Calculated properties

1. AlBNP in P-6m2, on the lattice of AlBNAs: mBJ calculated bandgap energy 0.6 eV
2. α-cesium lead tribromide: DFT (LDA) calculated bandgap energy 1.5 eV